Task: estimate the r²SCAN result for an O atom (bonded to 3 In and 1 Zn; 2.98 Å from the defect) at an O vacancy (charge +2; the missing O was bonded to 2 In, 1 Ga and 1 Zn; nearest metals Ga at 2.3 Å, In at 2.3 Å, In at 2.5 Å, Zn at 2.7 Å and In at 3.6 Å) in non-crystalline In–Ga–Zn oxide with [In]:[Ga]:[Zn] = 4:1:1 (remark: such values missed their lab check; a learned potential made the glass; includes a lasting rearrangement of the glass).
Answer: ¹⁷O C_Q 3.48 MHz and quadrupolar asymmetry 0.86

Task: estimate the r2SCAN on HSE06 geometries result for Ir on Ga's site in InGaZnO4 (space group P2/m) (Ga and Zn ordered in rows, charge +3, spin 1/2, about Cs symmetry, nucleus: In with 6 O at 2.12 to 2.31 Å, 3.71 Å from the atom with the most spin, mean of 2 alike) (remark: the isotropic part lacks core polarization).
Answer: isotropic hyperfine coupling constant a_iso for ¹¹⁵In -33.1 MHz and anisotropic ¹¹⁵In hyperfine interaction constant b (A∥ = a + 2b) 2.36 MHz

Task: estimate the r2SCAN + Boltzmann transport with a constant mean free path result for Heusler YPd2Pb (space group No. 225) (cell and coordinates from the r²SCAN meta-GGA) (remark: this method missed its lab check; the lattice has imaginary phonons at 295 K in one or more functionals).
Answer: ordinary low-field Hall coefficient RH at 295 K (negative for electrons) 2.71 ×10⁻¹⁰ m³/C

Q: What does r2SCAN-D4/SMD//B3LYP-D4 give for the aqueous cleavage of the B-N bond of B(OH)2-NHB(NH2)2 (a cluster model of boron nitride) by water (helped by H3PO4) (microsolvated by 3 extra waters, 1 mol/L etchant, associative route, not the most favorable path found) (remark: this method missed its lab check)?
A: The ΔG‡ at 25 °C (maximum rise in G from the reactants or any prior minimum) is 46.2 kJ mol⁻¹.

Task: estimate the HISS result for a Rh-for-Al substitution in alpha-Al2O3 (total spin moment of 1 μB in the -3 charge state and 0 μB in the -4 charge state) (remark: one charge is never the lowest (negative U); an unsure charge correction).
Answer: ΔQ (-3/-4) 4.99 amu^½ Å and maximum displacement of any atom between the q = -3 and q = -4 geometries 0.43 Å

Q: What does rev-vdW-DF2 give for atomic Cl on Cl-precovered Ru(0001) (7.9 Cl/nm²) (supercell area of 1.02 nm²) (remark: this method missed its lab check on clean surfaces)?
A: The adsorption energy, with more negative values meaning stronger binding is -2.58 eV and the change in adsorption energy relative to the clean surface (positive = weaker binding) is 1.45 eV.

Task: estimate the HSE06 ΔSCF on r2SCAN+rVV10 geometries result for a surface Al atom (bonded to F and 3 N; 1.7 Å below the adsorbate-free surface's top heavy atom; one of 3 alike) beside reacted AlCl3 (split into AlCl2 (on Al and F) and Cl (on Al)) on (0001) surface of AlN with three fluorine atoms for every four outermost aluminum atoms (adsorbate coverage of 1.00 per nm²) (remark: its lab check passed, but had no case like this; the slab has an unscreened polarization field; the slab's own field lowers the top's lines by roughly 0.55 eV against the substrate's; its calibration, in a metal, may not carry over; other products may be lower).
Answer: Al 2p3/2 BE (vs. E_vac of the adsorbate-free surface, one-point calibration to experiment) 79.69 eV

Q: What does r²SCAN give for a Ga atom (bonded to 5 O; 4.00 Å from the defect) at an O vacancy (charge 0; the missing O was bonded to 1 Ga and 2 Zn; nearest metals Ga at 1.6 Å, Zn at 1.7 Å, Zn at 1.7 Å, Zn at 3.0 Å and Zn at 3.2 Å) in non-crystalline In–Ga–Zn oxide with [In]:[Ga]:[Zn] = 5:1:3 (remark: not checked against measurements; a learned potential made the glass; with the core hole its sign may differ)?
A: The Ga 1s BE shift (initial state only) vs. mean Ga BE of the defect-free film is 0.20 eV and the initial-state ΔBE(Ga 1s) vs. the same atom without the defect is -0.01 eV.

Task: estimate the TASK result for Au2ScAl (space group No. 225) (remark: not checked against measurements; the lattice has imaginary phonons at 295 K in one or more functionals).
Answer: ρ₀λ product (constant mean free path approximation) 10.1 ×10⁻¹⁶ Ω m²

Task: estimate the harmonic transition-state theory on RPBE//rev-vdW-DF2 result for the reaction SiCl3I* → SiCl3* + I* on Si-terminated HfSi(210) (axes b < c < a) (remark: the barrier may be too low, as DFT didn't follow the whole path; it probably has a faster way to split).
Answer: log10 of the reverse rate coefficient in s⁻¹ per surface site at 300 °C, for unit coverages of the reacting species 2.0 and reactive sticking coefficient at 300 °C (log10) -0.1

Q: What does HSE give for tin-doped ZrO2 in the polar Pca2_1 phase, Sn on 6.25% of cation sites (unstressed, disorder represented by a single Zr30Sn2O64 quasirandom cell) (remark: not checked against measurements)?
A: The mean optical dielectric constant is 4.65.

Q: What does rev-vdW-DF2//r2SCAN+rVV10 give for the reaction O-H* + O-Hf(NMe2)3* → (O)2Hf(NMe2)2* + HNMe2 (later ligand exchange; following O-H* + Hf(NMe2)4 → O-Hf(NMe2)3* + HNMe2; the grafted Hf is bonded to one O and one OH of the surface) on amorphous Ta2O5 with 4.7 OH per nm² (1.27 nm² cell) (remark: not checked against measurements; one patch of a glass that a learned potential made; the initial surface has a lower form)?
A: The reaction energy including product desorption is 0.61 eV, the E_rxn to the isolated products, best site sampled is -0.28 eV and the pre-desorption reaction energy (to adsorbed products) is -1.00 eV.

Task: estimate the r2SCAN+rVV10 result for monolayer MoSe2 on monolayer WSe2 at 0° twist with AbA CaC stacking (stacking labeled bottom to top, anions in uppercase, strained to a common lattice constant, applied out-of-plane field D/ε0, positive upward, fixed atomic positions) (remark: not checked against measurements).
Answer: calculated electronic band gap with a field of -2 V/nm applied 1.131 eV, calculated electronic band gap with a field of -1 V/nm applied 1.214 eV, calculated electronic band gap with a field of -0.4 V/nm applied 1.255 eV, calculated electronic band gap with a field of 0 V/nm applied 1.282 eV, calculated electronic band gap with a field of 0.4 V/nm applied 1.307 eV and calculated electronic band gap with a field of 1 V/nm applied 1.344 eV

Task: estimate the scalar-relativistic r2SCAN result for a pair of neutral Cl and Ba atoms in vacuum (lowest-lying state found, unrestricted orbitals).
Answer: ⟨S²⟩ value at R = 2 Å 0.75 and ⟨S²⟩ value at R = 2.2 Å 0.75

Q: What does optB86b-vdW give for a parallel bilayer of InSe sliding from AbbA BccB to AbbA CaaC stacking (under a vertical pressure of 2 GPa, sites lettered from the bottom, anions in capitals) (remark: not checked against measurements)?
A: The in-plane lattice constant held at the single-layer value is 4.022 Å, the change in the potential step ΔV = V(vacuum above) − V(vacuum below) is 29.6 mV, the half the magnitude of the change in 2D out-of-plane polarization on switching is 0.131 pC/m, the monolayer 2D elastic constant C11 is 52.7 N/m and the monolayer 2D elastic constant C12 is 14.4 N/m.

Q: What does LAK ΔSCF on r2SCAN geometries give for a Zn atom (neighbours O at 2.05, 2.06, 2.07, 2.10 and 2.31 Å; nearest metal Zn at 2.82 Å) in non-crystalline In–Ga–Zn oxide with [In]:[Ga]:[Zn] = 1:1:2 (defect-free, melt-quenched sample 5) (remark: not checked against measurements; a learned potential made the glass)?
A: The Zn 2p core-level shift (CLS) from the mean Zn binding energy in the pristine film is 0.44 eV.

Q: What does HSE give for the tetragonal (P42/nmc) phase of ZrO2 doped with Mg on 9.38% of cation sites, with 4.69% of the O sites vacant for charge compensation (unstressed, disorder represented by a single Zr29Mg3O61 quasirandom cell) (remark: the same calculation in r2SCAN+rVV10 missed its lab check; the tetragonal cell is distorted, and is tetragonal only on average)?
A: The average clamped static dielectric constant is 34.3, the smallest principal value of εr^S (static) is 23.3, the intermediate principal clamped static permittivity ε^S is 34.2 and the maximum principal value of the clamped static dielectric tensor (constant strain) is 45.3.

Q: What does ωB97M-V//ωB97X-D3(BJ) give for the gas-phase dissociation nBu → C2H5 + C2H4 (parent molecule: butyl radical) (remark: not checked against measurements)?
A: The bond dissociation energy at 0 K is 0.94 eV.

Task: estimate the r2SCAN+rVV10 result for Hf0.5Zr0.5O2:Ga (12.5 cat%) in the monoclinic P21/c phase with compensating V_O on 3.12% of sites (coherent with the (001) plane of the polar phase at 0% biaxial strain, in its own most stable orientation, one SQS supercell (Hf14Zr14Ga4O62)).
Answer: mean Z* of Ga 3.49 e, mean Z* of Hf 5.11 e, mean Z* of Zr 5.15 e and mean Z* of O -2.54 e

Task: estimate the CCSD(T)//ωB97X-D3(BJ) result for the gas-phase bond fission of AsHCl2 yielding AsHCl + Cl (remark: not checked against measurements).
Answer: bond dissociation energy at 0 K 3.11 eV

Task: estimate the r²SCAN result for an O atom (of a hydroxyl; neighbours Ga at 1.94 Å (which has 4 O), Zn at 2.06 Å (4 O), In at 2.57 Å (6 O); H at 0.970 Å; 0.97 Å from the defect) at interstitial H (charge -1; as a hydroxyl; nearest metals Ga at 2.5 Å, Zn at 2.7 Å, In at 2.8 Å, Ga at 3.4 Å and Zn at 3.6 Å) in non-crystalline In–Ga–Zn oxide with [In]:[Ga]:[Zn] = 1:1:4 (remark: not checked against measurements; a learned potential made the glass; metals trap two of the electrons, and in HSE06 such forms are almost never as stable as charge +1; includes a lasting rearrangement of the glass; without the cell's charged background, about 0.2 eV higher per unit of positive charge; with the core hole its sign may differ).
Answer: O 1s BE shift (initial state only) vs. mean O BE of the defect-free film 1.39 eV and initial-state ΔBE(O 1s) vs. the same atom without the defect 1.84 eV

Q: What does r2SCAN on r2SCAN+rVV10 geometries give for the reaction Si-O + H2O → Si-OH + H-O of one molecule with one Si-O bond in amorphous-phase ZrSiO4 (one representative 1.58 Å Si–O bond in a 140° Si–O–Zr linkage, with 4 O ligands on the attacked Si and 1 Si and 1 Zr on the leaving O) (remark: not checked against measurements; a learned potential made the glass; other bonds change too; the search is unsure in glasses with a metal)?
A: The ΔE(free molecule + empty glass → pre-reaction complex) is -0.82 eV.

Q: What does HSE06 on r2SCAN+rVV10 geometries give for Sc-doped antipolar orthorhombic Pbca Hf0.5Zr0.5O2 with 6.25% Sc on the cation sites and 1.56% charge-compensating O vacancies on the O sites (coherent with the (111) plane of the polar phase at -2% biaxial strain, in its own most stable orientation, one SQS supercell (Hf15Zr15Sc2O63)) (remark: not checked against measurements)?
A: The calculated Eg (counting any defect levels) is 5.05 eV.

Q: What does harmonic transition-state theory on RPBE//rev-vdW-DF2 give for the surface reaction Al(CH3)F_ads → AlF_ads + CH3_ads at the Al/Rh-terminated (110) surface of RhAl?
A: The log₁₀ of the forward rate constant kf (s⁻¹) at 200 °C is 4.2, the log₁₀ of the forward rate constant kf (s⁻¹) at 300 °C is 5.7, the log₁₀ of the forward rate constant kf (s⁻¹) at 400 °C is 6.7 and the log10 of the reverse rate coefficient in s⁻¹ per surface site at 300 °C, for unit coverages of the reacting species is 8.7.